First-principles data

## N adatom on a freestanding GaSe monolayer
HSE results
remark: the same atoms are lower as another defect; not checked against measurements
binding energy of the free neutral atom to the sheet (positive if bound): 1.09 eV

## Cs adatom defect in free-standing monolayer h-BN
HSE results
remark: the electrons may not be bound; lacks dispersion, which matters here; not checked against measurements
binding energy of the free neutral atom to the sheet (positive if bound): 0.01 eV

## Si atom adsorbed on the surface of a freestanding 1T-HfS₂ monolayer
r2SCAN+rVV10 results
remark: depends on the cell's size; not checked against measurements
binding energy of the free neutral atom to the sheet (positive if bound): 2.35 eV

## intralayer N interstitial in free-standing monolayer InSe
r2SCAN+rVV10 results
remark: not checked against measurements
binding energy of the free neutral atom to the sheet (positive if bound): 2.28 eV

## N atom adsorbed on the surface of a freestanding 1T-SnSe₂ monolayer
rev-vdW-DF2 results
remark: the same atoms are lower as another defect; not checked against measurements
binding energy of the free neutral atom to the sheet (positive if bound): 2.59 eV